Computed values

formula  space group  system  functional  formation energy [eV/atom]  experimental value
Rb2RaMgBr6  Fm-3m  -  r2SCAN+rVV10  -2.0  -
caesium hexachloroosmate  Fm3̄m  -  r2SCAN+rVV10  -1.6  -
europium hydroxide  P6₃/m  -  r2SCAN+rVV10  -1.9  formation enthalpy = -1332 kJ/mol (298 K)
SrTcRhSi₂  P4/nmm  -  PBEsol  -0.7  -
ZrTaP₂  P6₃/mmc  -  r2SCAN  -1.2  -
YScCu2Ga  P42/mnm  -  r2SCAN  -0.4  -
Li₄GdHg₄  I4/mmm  -  r2SCAN  -0.4  -
potassium aluminum sulfate  P3̄m1  -  r2SCAN  -2.0  -
Ba₃Y₄O₉  R3  -  PBE  -3.2  -
YbPtIn  Pnma  -  r2SCAN  -1.0  -
fcc thorium  -  no spin  r2SCAN  0.0  -
Ca₂BC₂N₂(CN)  P1  -  r2SCAN+rVV10  -0.4  -
Ti₂NiBeGe₂  P4̄m2  -  r2SCAN+rVV10  -0.6  -
LuGaO₃  C2/m  -  HSE06  -2.8  -
MoCr₂C₂  Cmcm  -  r2SCAN  0.1  -
Li₅Tl  F4̄3m  -  r2SCAN  -0.1  -
iron(II) perrhenate  P1̄  -  r2SCAN+U  -1.8  -
LiHgVO4  Cmcm  -  r2SCAN  -1.9  -
Ba₂MnTaO₆  I4/mmm  -  PBE  -2.7  -
NaCr(SO4)2  C2/m  -  r2SCAN+U  -1.9  -
LaMgIr₂Si  P4/nmm  -  PBE  -0.9  -
ZrCoB₄  Cmmm  no spin  r2SCAN  -0.6  -
LiTlSnO₄  Imma  -  r2SCAN  -1.5  -
RbNbO3  I4/mmm  no spin  r2SCAN  -2.6  -